DFT results

| crystal | space group | system | method | remark | result |
|---|---|---|---|---|---|
| RbTaSBr₄ | No. 5 | v_Br⁰ defect (2-fold site), 28-atom cell | rVV10 | doubtful: the moment doesn't fit the electron count, so bands are partly filled on this k-mesh | total spin magnetic moment of the cell 0.894 Bohr magnetons; maximum local spin moment 0.280 Bohr magnetons |
| FeGa3 | P42/mnm | Br substituting for Ga (3-fold site), 1 in 24 | r2SCAN+rVV10 | doubtful | total spin magnetic moment of the cell 2 Bohr magnetons; maximum local spin moment 1.286 Bohr magnetons |
| KAg₂FeV₂O₈ | No. 147 | neutral vanadium-on-Ag antisite, 42-atom cell | r2SCAN+rVV10 | not the ground state | total spin magnetic moment of the cell 15 Bohr magnetons; maximum local spin moment 3.716 Bohr magnetons |
| 2H-SiC | P63mc | Se substituting for C, 1 in 36 | r2SCAN+D3(BJ)-ATM | doubtful: the moment doesn't fit the electron count, so bands are partly filled on this k-mesh | total spin magnetic moment of the cell 1.111 Bohr magnetons; maximum local spin moment 0.034 Bohr magnetons |
| GaAl3BAs5 | R3m | Zn substituting for Ga, 1 in 4 | LDA | doubtful | total spin magnetic moment of the cell 0.000 Bohr magnetons; maximum local spin moment 0.000 Bohr magnetons |
| K₂VCl₃F | No. 71 | Br_Cl defect (next to 1 V), 1 in 15 | PBEsol | not the ground state | total spin magnetic moment of the cell 15 Bohr magnetons; maximum local spin moment 2.289 Bohr magnetons |
| wurtzite GaAs | - | Sb_Ga defect, 1 in 18 | PBEsol | doubtful | total spin magnetic moment of the cell 0.221 Bohr magnetons; maximum local spin moment 0.018 Bohr magnetons |
| In₄Al₃As₄Sb₃ | No. 44 | v_As⁰ defect (site 3 of 4), 28-atom cell | TASK | doubtful | total spin magnetic moment of the cell 0.333 Bohr magnetons; maximum local spin moment 0.043 Bohr magnetons |
| monoclinic Rb₂MoO₄ | - | Cl_O defect (site 1 of 3), 1 in 16 | r2SCAN | - | total spin magnetic moment of the cell 1 Bohr magnetons |
| NaCr₅Se₈ | No. 12 | v_Se⁰ defect (site 1 of 4), 28-atom cell | PBEsol | doubtful: it relaxed to a cell whose proportions differ from the given one's by over 8% | total spin magnetic moment of the cell 31.98 Bohr magnetons; maximum local spin moment 3.206 Bohr magnetons |
| K₂B₂S₇ | No. 2 | Sr_K defect, 1 in 8 | PBEsol | - | total spin magnetic moment of the cell 1 Bohr magnetons; maximum local spin moment 0.220 Bohr magnetons |
| LiScTl₂F₆ | No. 225 | v_Tl⁰ defect, 40-atom cell | PBEsol | doubtful | total spin magnetic moment of the cell 0.119 Bohr magnetons; maximum local spin moment 0.020 Bohr magnetons |
| BaH5O3Br | P4/nmm | Te substituting for Br, 1 in 4 | TASK | - | total spin magnetic moment of the cell 0.998 Bohr magnetons; maximum local spin moment 0.492 Bohr magnetons |
| ScInGa₂O₆ | No. 8 | v_Ga⁰ defect (4-fold site), 30-atom cell | r2SCAN+rVV10 | - | total spin magnetic moment of the cell 3 Bohr magnetons; maximum local spin moment 0.816 Bohr magnetons |
| TlMnAlF₆ | No. 149 | Alᵢ⁰ defect, 27-atom cell | vdW-DF2 | - | total spin magnetic moment of the cell 14 Bohr magnetons; maximum local spin moment 4.402 Bohr magnetons |
| Al₂MnWO₈ | No. 65 | Al_W⁰ defect, 48-atom cell | r2SCAN+rVV10 | - | total spin magnetic moment of the cell 9.072 Bohr magnetons; maximum local spin moment 2.541 Bohr magnetons |
| Rb₄In₂S₅ | No. 2 | Zn_In defect (site 2 of 2), 1 in 8 | PBEsol | - | total spin magnetic moment of the cell 0.999 Bohr magnetons; maximum local spin moment 0.193 Bohr magnetons |
| Gd₂Mo₃O₁₂ | No. 113 | vanadium-on-Mo substitution (site 1 of 2), 1 in 6 | PBEsol | - | total spin magnetic moment of the cell 27 Bohr magnetons; maximum local spin moment 6.849 Bohr magnetons |
| YVO₄ | No. 141 | Pt_V defect, 25% Pt | PBEsol+SOC | - | total spin magnetic moment of the cell 1.031 Bohr magnetons; maximum local spin moment 0.462 Bohr magnetons; magnitude of the largest atomic orbital magnetic moment 0.550 Bohr magnetons |
| GeI₂ | No. 186 | Au_Ge defect, 1 in 8 | MGGAC | - | total spin magnetic moment of the cell 1.018 Bohr magnetons; maximum local spin moment 0.330 Bohr magnetons |
| cubic CdS | No. 216 | Hf_Cd defect, 1 in 16 | r2SCAN | doubtful: the moment doesn't fit the electron count, so bands are partly filled on this k-mesh | total spin magnetic moment of the cell 1.037 Bohr magnetons; maximum local spin moment 0.404 Bohr magnetons |
| SrCaCr₂O₈ | No. 119 | v_Cr⁰ defect (site 1 of 2), 36-atom cell | r2SCAN+rVV10 | - | total spin magnetic moment of the cell 6 Bohr magnetons; maximum local spin moment 1.402 Bohr magnetons |
| LuAlO₃ | No. 74 | Liᵢ⁰ defect, 40-atom cell | WC | - | total spin magnetic moment of the cell 0.965 Bohr magnetons; maximum local spin moment 0.212 Bohr magnetons |
| ScNiAlO₄ | No. 74 | v_O⁰ defect (2-fold site), 28-atom cell | r2SCAN | not the ground state | total spin magnetic moment of the cell 8 Bohr magnetons; maximum local spin moment 1.667 Bohr magnetons |
| AgAlTe₂ | No. 122 | Lu_Ag defect, 1 in 10 | mBEEF | doubtful | total spin magnetic moment of the cell 1.75 Bohr magnetons; maximum local spin moment 0.426 Bohr magnetons |
| HfSnPtS₆ | - | Sb_Pt defect in a sheet, 1 in 4 | WC | doubtful | total spin magnetic moment of the cell 0.500 Bohr magnetons; maximum local spin moment 0.065 Bohr magnetons |
| SrSiO₃ | No. 221 | Zr_Sr defect, 1 in 8 | AM05 | doubtful: the moment doesn't fit the electron count, so bands are partly filled on this k-mesh | total spin magnetic moment of the cell 1.474 Bohr magnetons; maximum local spin moment 0.982 Bohr magnetons |
| CrPO₅ | No. 9 | v_O⁰ defect (site 2 of 5), 28-atom cell | r2SCAN+rVV10 | - | total spin magnetic moment of the cell 6 Bohr magnetons; maximum local spin moment 2.390 Bohr magnetons |
| KNCO | No. 160 | Ge_N defect, 1 in 16 | HSE12 | - | total spin magnetic moment of the cell 1 Bohr magnetons; maximum local spin moment 0.258 Bohr magnetons |
| L12 PtCu₃ | - | Co_Pt defect, 1 in 8 | HSE06 | doubtful | total spin magnetic moment of the cell 1.982 Bohr magnetons |
| dolerophanite (Cu₂SO₅) | - | P_O defect (site 3 of 4), 1 in 20 | SOGGA | doubtful: the moment doesn't fit the electron count, so bands are partly filled on this k-mesh | total spin magnetic moment of the cell 3.784 Bohr magnetons; maximum local spin moment 0.596 Bohr magnetons |
| Ba3LaRu2O9 | P63/mmc | N substituting for O (6-fold site), 1 in 18 | PBEsol0 | - | total spin magnetic moment of the cell 7 Bohr magnetons; maximum local spin moment 1.559 Bohr magnetons |